Formula	Space group	Case	Theory	Remark	Result
Sn$_{2}$TeSe$_{6}$	-	neutral Se antisite on the Sn site (SeSn) in a sheet, 27-atom cell	GGA-PBEsol	-	calculated widest gap near the Fermi level 0.572 eV; calculated gap between filled and empty levels 0.572 eV
monoclinic CoVO$_{4}$	C2/m	-	PET-OMat-S (machine-learned potential)	-	volume 11.0 Å³ per atom
YF3	P-3c1	(0001) surface, 6.9 Å film	HISS+SOC	-	ionization potential 11.22 eV
orthorhombic TaMo$_{3}$	Immm	-	PET-OMAD-S (machine-learned potential)	-	shear modulus (Hill average) 84.41 GPa; Young's modulus (Hill average) 226.8 GPa; Poisson's ratio (Hill average) 0.344; longitudinal speed of sound in a polycrystal 5.364 km/s; transverse speed of sound in a polycrystal 2.618 km/s; elastic Debye temperature 348.9 K
PdNi2Zn3	-	(110) film, about 8 Å thick, with Pt for the outermost Ni	GGA-PBEsol	-	work function 4.78 eV
hexagonal PdAg$_{3}$	P6$_{3}$/mmc	neutral Ag antisite on the Pd site (AgPd), 24-atom cell	DFT-LDA	-	density of states within about 0.4 eV of the Fermi level 0.260 states/eV per atom
tetragonal Cs$_{2}$TeI$_{4}$	I4/mmm	Bi-for-Te substitution (BiTe), 1 in 4	optB88-vdW	-	net spin moment of the cell 1 μB; largest spin moment on one atom 0.788 μB
Hf3NbS8	P-3m1	neutral S vacancy (site 2 of 4), 36-atom cell, from the pure elements	PET-OMAD-S (machine-learned potential)	doubtful: it includes the strain energy of another functional's geometry	formation energy 1.66 eV